First-principles data

Within strained cells' levels (r²SCAN, without spin-orbit coupling), LiInS2 in Pna21 is found to have a holes' deformation potential of 1.7 eV.